SevenNet-l3i5+D3(BJ) (machine-learned potential) run on monoclinic NbBi2Y4SbO14 [C2/m, No. 12] finished: heat of formation = -2.61 eV/atom
WC run on hexagonal ZrHfN2 [P-6m2, No. 187] (remark: doubtful: it includes the strain energy of another functional's geometry) finished: heat of formation = -2.12 eV/atom
SevenNet-0 (machine-learned potential) run on FeNiB2 [Pmn21] finished: heat of formation = -0.33 eV/atom
rSCAN run on monoclinic SnSi5C3Ge3 [Cm, No. 8] (remark: doubtful: it includes the strain energy of another functional's geometry) finished: heat of formation = 0.34 eV/atom
r2SCAN meta-GGA run on Zr2AlP [Pmn21] (remark: doubtful: it includes the strain energy of another functional's geometry) finished: heat of formation = -0.97 eV/atom
PET-MAD-S 1.6 (machine-learned potential) run on ZrSSe [R3m], sheet, 1 layer (remark: doubtful: it includes the strain energy of another functional's geometry) finished: heat of formation = -1.51 eV/atom
DFT-LDA run on trigonal MnV2 [P-3m1, No. 164] (remark: doubtful: it includes the strain energy of another functional's geometry) finished: heat of formation = -0.15 eV/atom
GGA-PBE run on monoclinic ZrHfCl8 [P2, No. 3] (remark: doubtful: it includes the strain energy of another functional's geometry) finished: heat of formation = -1.91 eV/atom